| formula | space group | case | theory | surface energy [J/m2] |
|---|---|---|---|---|
| Sr2In2O5 (strontium indium oxide) | C2/m | (100) slab, thickness t = 14.4 Å | r²SCAN | 0.7 |